Computed values

When Li₄AuBr₅ in R3m is calculated with r2SCAN+D4, the formation energy from the elements is -1.48 eV per atom.
When CsLiGa₂S₄ in I-4 is calculated with PBEsol, the formation energy from the elements is -0.92 eV per atom.
When Al₄NPSbAs in I-4 is calculated with PBEsol, the formation energy from the elements is -0.51 eV per atom.
When SnGe4Pb7 in P3m1 is calculated with PET-OMat-S (machine-learned potential), the formation energy from the elements is 0.20 eV per atom.